Computed values

NbW₇ [P4/mmm, #123] was studied in r2SCAN, where its calculated band gap equals 0.00 eV.